First-principles data

Calculations on a (1 0 1)-oriented surface of SrTe (P4/nmm) with r2SCAN+rVV10 yield a VBM depth below vacuum of 4.34 eV.
Calculations on SrV2O5 (Cccm) with r2SCAN+U yield a bulk modulus of 82 GPa.
With r2SCAN+U, we obtain for TaFeY4O10 (Pm) a magnetic moment per atom of 0.00 Bohr magnetons per atom.
With HSE06 fit to orders, Monte Carlo, we obtain for OsFeO4 (P-421m) (remark: classical, and 879 K with the quantum factor) a Néel temperature TN from a fit to HSE06 energies of magnetic orderings of 563 K.
Calculations on WV2O7 (P21) with r2SCAN+U+rVV10 yield an E_f of -2.33 eV/atom.
Calculations on MoOF (Pmn21) with r2SCAN+U, by a search for non-collinear orders yield a total magnetization from a noncollinear calculation of 0.00 μB per formula unit.
Calculations on Nb5O7 (P4/mmm) with r²SCAN yield a modulus of rigidity (G) of 102 GPa and an elastic modulus of 266 GPa.
Calculations on a (01-12)-oriented surface of Ni5P4 (P3m1) (spin polarization neglected) with r²SCAN (remark: perhaps lowered by a distortion) yield an E_surf of 0.93 J/m2.
Calculations on BaCs2Te2O8 (Cm) with AFQMC on cohesion (against r2SCAN) yield a cohesive energy correction ΔE_coh from AFQMC of -0.01 eV/atom.
With r²SCAN, we obtain for SnRuMn2 (I-4m2) a max. atomic moment of 3.80 μB, a saturation magnetization of 0.00 T, an abs((N_↑ − N_↓)/(N_↑ + N_↓)) at EF of 76 % and an E(lowest non-FM order) − E(FM) of -162 meV per magnetic atom.
With r²SCAN, we obtain for a (1 1 0)-oriented surface of TiP2S6 (Fdd2) a VBM depth below vacuum of 6.21 eV.
Calculations on BiCu8 (P21/c) with r²SCAN yield a magnetic moment per atom of 0.00 Bohr magnetons per atom.
With r²SCAN, we obtain for V2PdAu2 (C2/m) (no spin) a mass density of 13.16 g cm⁻³, a cohesive energy per atom of 4.09 eV/atom and a density of states at the Fermi energy of 1.235 per eV per atom.
With r2SCAN+rVV10, we obtain for a (2 1 0)-oriented surface of Al2MgSiN4 (Pmn21) an E_surf of 2.53 J/m2.
With r2SCAN+U, we obtain for WCu3O6 (R-3) an E_f of -1.27 eV/atom.
With GGA-PBEsol, we obtain for a (1 1 1)-oriented surface of ReZrN2 (Pnma) an E_surf of 1.65 J/m2.
Calculations on the (103) surface of SrBeI4 (I41/a) with r²SCAN yield an E_surf of 0.11 J/m2.
With r²SCAN, we obtain for Y2Si (I4/mcm) a mass density of 4.46 g cm⁻³, an E_hull (compound itself excluded from the hull) of 113 meV atom⁻¹, a cohesive energy per atom of 4.89 eV/atom and a density of states at the Fermi energy of 0.58 per eV per atom.
With r2SCAN+rVV10, we obtain for In3Ga2Sb5 (I-4m2) an E_f of -0.19 eV/atom.
Calculations on Fe6MoTaHf (I41md) with r²SCAN yield an E_f of -0.06 eV/atom.
With r²SCAN, we obtain for MgSiO3 (P63/mmc) (no spin) an E_f of -2.77 eV/atom. Experimentally, MgSiO3 (enstatite, Pbca) has a formation enthalpy of -3.2107 eV/atom (298 K).
With r²SCAN, we obtain for the (100) surface of CdSiN2 (Pna21) an E_surf of 1.72 J/m2.
Calculations on MnMoGe (Pnma) with r²SCAN yield a mass density of 8.48 g cm⁻³, an E_hull (compound itself excluded from the hull) of 44 meV atom⁻¹, a cohesive energy per atom of 4.37 eV/atom and a density of states at the Fermi energy of 0.40 per eV per atom.
With r²SCAN, we obtain for Ga3Er2N5 (Pca21) (spin polarization neglected) a volume of 13.0 A^3/atom.
Calculations on BaYZrPdAu (P4/nmm) with r²SCAN yield a max. atomic moment of 0.10 μB, a saturation magnetization of 0.00 T, an abs((N_↑ − N_↓)/(N_↑ + N_↓)) at EF of 0.00 % and an E(lowest non-FM order) − E(FM) of -22 meV per magnetic atom.
Calculations on O on N's site in Be2AlO2N (R3m) with the study of a defect (r2SCAN, against HSE06's band edges) yield a ΔEf of the defect at midgap under optimal growth conditions for its formation of 1.33 eV.
Calculations on Co2SiB (P21) with r²SCAN yield a magnetic moment per atom of 0.26 Bohr magnetons per atom.
Calculations on Fe3O3(OH)3·H2O (P1) with the RPA on the spins' coupling (on r2SCAN+U's orbitals) yield a RPA energy difference ΔE = E(AFM) − E(FM) of -164 meV per magnetic atom.
With r²SCAN, we obtain for GaLaO2 (P21) a volume of 16.6 A^3/atom.
With r2SCAN+rVV10, we obtain for Ru3YP4 (P-6m2) a computed E_gap of 0.00 eV.
Calculations on InSiPS2 (P21212) with r2SCAN+rVV10 yield a volume of 25.1 A^3/atom.
With SCAN, we obtain for Ca2SrBaSi2 (Pmn21) a magnetic moment per atom of 0.00 Bohr magnetons per atom.